{"formula": "LiI3O8", "sg": "P-4", "xc": "SevenNet-0 (machine-learned potential)", "K0 [GPa]": 19}
{"formula": "Hf2TiC3", "sg": "Cmmm", "xc": "PET-MAD-S 1.6 (machine-learned potential)", "K0 [GPa]": 223}
{"formula": "Lu2Fe3NiB4C2", "sg": "C222", "xc": "PET-OMat-S (machine-learned potential)", "K0 [GPa]": 180}
{"formula": "ordered Mg0.25Cd0.25Hg0.25Zn0.25S", "sg": "P3", "xc": "PET-MAD-S 1.6 (machine-learned potential)", "K0 [GPa]": 61}
{"formula": "ordered AlAs0.5P0.25Sb0.25", "sg": "Pm", "xc": "DFT-PBE", "K0 [GPa]": 64}
{"formula": "ordered Zr0.5Ti0.5GeSi", "sg": "C2", "xc": "MACE-MPA-0 (machine-learned potential)", "K0 [GPa]": 134}
{"formula": "TiWGe", "sg": "P-62m", "xc": "DFT-PBEsol", "K0 [GPa]": 203}
{"formula": "RbAsO3", "sg": "Pm-3m", "xc": "MACE-MPA-0 (machine-learned potential)", "K0 [GPa]": 101}
{"formula": "HfZrC", "sg": "Pmn21", "xc": "PET-OMat-S (machine-learned potential)", "K0 [GPa]": 164}
{"formula": "Nb3CN2", "sg": "Amm2", "xc": "PET-OMAD-S (machine-learned potential)", "K0 [GPa]": 271}
{"formula": "ordered AlP0.5As0.5", "sg": "Cm", "xc": "GFN1-xTB (tight binding)", "K0 [GPa]": 69}
{"formula": "ordered W0.5Mo0.5N", "sg": "P-3m1", "xc": "PET-OMAD-S (machine-learned potential)", "K0 [GPa]": 359}